Calculated properties

Within r2SCAN with HSE06 band edges, B substituting for O (BO) in ordered Hf0.5Zr0.5O2 in P-1 (ordered alloy, Wyckoff position 2i with 1 Hf, 2 Zr and 1 O neighbors at an average distance of 2.20 Å, most favorable growth conditions for this defect, Δμ_B = -0.18 eV, Δμ_O = -4.2 eV) (remark: not checked against measurements) is found to have a formation energy at the VBM for charge state +4 of -9.35 eV, a formation energy at the VBM for charge state +3 of -6.75 eV, a formation energy at the VBM for charge state +2 of -3.10 eV, a formation energy at the VBM for charge state +1 of 0.37 eV, a formation energy at the VBM for charge state 0 of 4.75 eV and a formation energy at the VBM for charge state -1 of 9.18 eV.
P substituting for Li (PLi) in rhombohedral lithium metaniobate in R3c (optimal growth conditions for doping, P at -0.66 eV and Li at -2.06 eV on a chemical-potential scale where the pure elements are 0) was studied in r2SCAN with HSE06 band edges (remark: not checked against measurements), where its formation energy at the VBM for charge state +4 equals -11.94 eV, its formation energy at the VBM for charge state +2 equals -4.30 eV, its formation energy at the VBM for charge state 0 equals 4.44 eV and its formation energy (E_F = E_g/2) equals -1.88 eV.
Within r2SCAN with HSE06 band edges, Si in an interstitial position (Si_{i}) in cubic cadmium monosulfide in F-43m (growth conditions chosen to minimise the dopant's formation energy, Si chemical potential 0 eV referenced to the element) (remark: a lower state may be missing; an unsure finite-size correction; not checked against measurements) is found to have a formation energy at the VBM for charge state +3 of -0.48 eV.
Within r2SCAN with HSE06 band edges, Sr substituting for Zn (SrZn) in ZnO (zinc monoxide) (optimal growth conditions for doping, Sr at -2.72 eV and Zn at -0.02 eV on a chemical-potential scale where the pure elements are 0) (remark: not converged with the cell's size; not checked against measurements) is found to have a formation energy at the VBM for charge state 0 of 0.96 eV and a formation energy (E_F = E_g/2) of 0.96 eV.